We ran LDA on a neutral Pd vacancy in TiPd3 (P63/mmc) (Pd-rich) and found that its E_f is 2.3 eV. When CuMgTeSe3O10 (P-1) is calculated with r2SCAN+U+rVV10, the bulk modulus B is 36 GPa. When Ni4AlCrTi9O25 (P21) is calculated with r2SCAN+U, the density is 4.23 g cm⁻³ and the signed distance to the hull of all other phases (positive above) is 38 meV per atom. When the Cs2NaAs (0001) surface (P63/mmc) is calculated with r2SCAN+rVV10, the surface energy σ is 0.1 J m-2. We ran derived from a search for surface states (r2SCAN) on Ca4CdO5 (I4/m) (remark: may differ on a face or cut of like energy) and found that its semilocal E_g(surface)/E_g(bulk) is 93 %. We ran r²SCAN on CuMnS2 (Pnma) and found that its formation energy per atom is -0.7 eV atom⁻¹. When BaNiO2 (Cmcm) is calculated with r²SCAN, the bulk modulus B is 85 GPa. When La3Al8C8 (P-3m1) is calculated with r²SCAN, the volume per atom is 14 Å³ per atom. When the (001) surface of Rb4NaVWO4F8 (Cm) is calculated with r2SCAN+rVV10 (remark: may be polar), the surface energy σ is 0.5 J m-2. We ran r²SCAN on the (10-11) surface of YFe3 (R-3m) and found that its vacuum work function is 3.0 eV. We ran HSE06 on Sr3Sc2Te2O12 (R-3) and found that its calculated smallest valence-to-conduction band separation at the same k-point is 4.84 eV. We ran HSE06 on Cd4Te2SeS (I-4) and found that its calculated E_g is 1.6 eV. When the Li2CaSiO4 (001) surface (I-42m) is calculated with r²SCAN (remark: may be polar), the surface energy σ is 2.2 J m-2. When Pt11Ge6 (Amm2) is calculated with PBEsol, the bulk modulus B is 197 GPa. We ran r2SCAN+rVV10 on GdZn3N16H32SeCl7 (Pm) and found that its formation energy per atom is -0.5 eV atom⁻¹. We ran r2SCAN+rVV10 on Na4Li2PtAs4 (P4/mnc) and found that its formation energy per atom is -0.5 eV atom⁻¹. When NbMoTe3I (Pmmn) is calculated with HSE06, the calculated smallest valence-to-conduction band separation at the same k-point is 1.17 eV. We ran r2SCAN+rVV10 on LiNiSn (P63/mmc) and found that its volume per atom is 15 Å³ per atom. When ScIn7O12 (C2/c) is calculated with HSE06, the calculated smallest valence-to-conduction band separation at the same k-point is 3.10 eV and the calculated band-gap energy (incl. SOC) is 3.02 eV. When NbSe2S2 (C2/m) is calculated with r²SCAN, the magnetization M is 0.0 μ_B/atom. We ran r2SCAN+rVV10 on Ba8As2S5 (I4/mmm) and found that its magnetization M is 0.0 μ_B/atom. When Al3TaW3N8 (Cmcm) is calculated with r²SCAN, the volume per atom is 10 Å³ per atom. When CdGa2SnN4 (I-4) is calculated with r²SCAN, the bulk modulus B is 164 GPa. We ran DD-r2SCANH on CaAl2SiO4(OH)4 (I41/a) and found that its calculated E_g is 8.9 eV. We ran HSEsol on Zn2ZrTiN4 (P1) and found that its volume per atom is 11 Å³ per atom. We ran r²SCAN on La2ZnO2 (I4/mmm) and found that its modulus of elasticity in shear is 22 GPa and its Young's modulus is 58 GPa. When Hf3MnBe5 (P-62m) is calculated with r²SCAN, the magnetization M is 0.0 μ_B/atom. We ran HSE06+D3 on K4Na2(O2)3 (Pbca) and found that its calculated smallest valence-to-conduction band separation at the same k-point is 4.33 eV, its density is 2.58 g cm⁻³ and its signed distance to the hull of all other phases (positive above) is 37 meV per atom. When Ca3Ru4Si4 (I4/mmm) is calculated with r²SCAN, the magnetization M is 0.0 μ_B/atom. We ran r2SCAN+rVV10 on Li2MgBr4 (Fmmm) and found that its volume per atom is 23 Å³ per atom. When AgBiS2 (P4/mmm) is calculated with r2SCAN+rVV10, the modulus of elasticity in shear is 22 GPa and the Young's modulus is 59 GPa. We ran r²SCAN on CaPdGe3 (Pm-3n) and found that its density is 6.30 g cm⁻³, its atomization energy per atom is 4.00 eV atom⁻¹ and its density of states at the Fermi level is 0.247 per eV per atom.